First-principles data

Q: What does DFT (LDA) give for B2 MgAu?
A: The N(E) within ~0.4 eV of E_F is 0.270 states/eV per atom.

Task: estimate the DFT-r2SCAN result for an iron-on-vanadium substitution in TaV4Mo (F-43m, #216) (substituted fraction x = 1/16) (remark: doubtful: the average over energy may be far from the value at the Fermi level itself, and can even change the other way).
Answer: N(E) within ~0.4 eV of E_F 0.571 states/eV per atom